Simulation summary

formula, space group, theory, result
Sc3RuPd2Ge3, Amm2, DFT (r2SCAN), Ru–Ge nearest-neighbor distance 2.49 angstrom; Pd–Ge nearest-neighbor distance 2.57 angstrom; Sc–Ge nearest-neighbor distance 2.77 angstrom
SrGdCuTeS2, #63, r2SCAN+rVV10, Cu–S nearest-neighbor distance 2.32 angstrom; Cu–Te nearest-neighbor distance 2.62 angstrom; Gd–S nearest-neighbor distance 2.78 angstrom; Sr–S nearest-neighbor distance 3.03 angstrom
Ca2AuGe2Si, #69, DFT (r2SCAN), Ge–Si nearest-neighbor distance 2.37 angstrom; Au–Si nearest-neighbor distance 2.38 angstrom; Ca–Au nearest-neighbor distance 3.23 angstrom; Ca–Ge nearest-neighbor distance 3.23 angstrom
Rb5Hf2F13, C2/m, DFT (r2SCAN), Hf–F nearest-neighbor distance 2.04 angstrom; Rb–F nearest-neighbor distance 2.69 angstrom